Computed values

the gas-phase dissociative ionization e⁻ + SnCl4(PMe3) → SnCl3(PMe3)⁺ + Cl + 2 e⁻ by r²SCAN-D4//ωB97X-D3(BJ) (remark: not checked against measurements) => 0 K thermochemical limit for the reaction 9.65 eV
the gas-phase dissociative ionization e⁻ + Zr(allyl)Cl3 → ZrCl3⁺ + allyl + 2 e⁻ by PBE0-D3(BJ)//ωB97X-D3(BJ) (remark: not checked against measurements) => 0 K thermochemical limit for the reaction 10.49 eV
electron ionization of gaseous Si(SiCl₃)Cl₂ with neutral loss of SiCl₂ to leave SiCl₃⁺ and 2 free electrons by B2GP-PLYP-D3(BJ)//ωB97X-D3(BJ) (remark: not checked against measurements) => 0 K thermochemical limit for the reaction 9.44 eV
gas-phase dissociative ionization e⁻ + Te(vinyl)2 → Te(vinyl) + C2H3⁺ + 2 e⁻ by CCSD(T)//ωB97X-D3(BJ) (remark: not checked against measurements) => 0 K thermochemical limit for the reaction 11.23 eV
the gas-phase dissociative electron attachment e⁻ + Mo(O)H2 → MoH2⁻ + O by CCSD(T)//ωB97X-D3(BJ) (remark: not checked against measurements; some of this molecule's thresholds have a large triples correction) => 0 K thermochemical limit for the reaction 5.49 eV
electron-impact cracking of GeO₂ gas to GeO⁺ + O + 2e⁻ by CCSD(T)//ωB97X-D3(BJ) (remark: not checked against measurements; a large triples correction) => 0 K thermochemical limit for the reaction 14.04 eV
the gas-phase dissociative ionization e⁻ + Si(iPr)F2 → SiF2 + iPr⁺ + 2 e⁻ by ωB97M-V//ωB97X-D3(BJ) (remark: not checked against measurements) => 0 K thermochemical limit for the reaction 8.55 eV
the gas-phase ion-pair formation e⁻ + ZnH(NEtMe) → Zn(NEtMe)⁺ + H⁻ + e⁻ by r²SCAN-D4//ωB97X-D3(BJ) (remark: not checked against measurements) => 0 K thermochemical limit for the reaction 9.81 eV